{"formula": "FeNa₂O₃", "sg": "#15", "xc": "r2SCAN+U", "theoretical band gap [eV]": 0.99}
{"formula": "Al₂InP₃", "sg": "#169", "xc": "hybrid DFT (HSE06)", "theoretical band gap [eV]": 2.57}
{"formula": "MnMgSi₂O₆", "sg": "#5", "xc": "r2SCAN+U", "theoretical band gap [eV]": 3.54}
{"formula": "Hf2Ni21B6", "sg": "Fm-3m", "xc": "DFT (r2SCAN)", "theoretical band gap [eV]": 0.00}
{"formula": "AgCsP₂S₆", "sg": "#5", "xc": "hybrid DFT (HSE06)", "theoretical band gap [eV]": 3.23}
{"formula": "Zn₄Mg₂Pr", "sg": "#139", "xc": "DFT (r2SCAN)", "remark": "4f levels left out", "theoretical band gap [eV]": 0.00}
{"formula": "Au₂PdCl₄", "sg": "#2", "xc": "hybrid DFT (HSE06)", "theoretical band gap [eV]": 1.93}
{"formula": "InMgKAs₂", "sg": "#10", "xc": "HSEsol", "theoretical band gap [eV]": 1.18}
{"formula": "BeLiN", "sg": "#14", "xc": "hybrid DFT (HSE06)", "theoretical band gap [eV]": 3.90}
{"formula": "orthorhombic caesium lead bromide", "xc": "r2SCAN+rVV10", "theoretical band gap [eV]": 2.34}
{"formula": "NaLu5Ti2O12", "sg": "P-1", "xc": "r2SCANh", "theoretical band gap [eV]": 4.60}
{"formula": "SrNa₄SeI₄", "sg": "#82", "xc": "hybrid DFT (HSE06)", "theoretical band gap [eV]": 4.14}
{"formula": "LiZnAl3P4", "sg": "P-43m", "xc": "DD-RSH-CAM with spin-orbit coupling", "theoretical band gap [eV]": 2.33}
{"formula": "RbAlSbCl7", "sg": "Cc", "xc": "DFT (PBE)", "theoretical band gap [eV]": 4.22}
{"formula": "K3SbO4", "sg": "P2/c", "xc": "hybrid DFT (HSE06)", "theoretical band gap [eV]": 3.70}
{"formula": "Tl₂Fe₃O₁₁As₂", "sg": "#5", "xc": "DFT (r2SCAN)", "theoretical band gap [eV]": 0.57}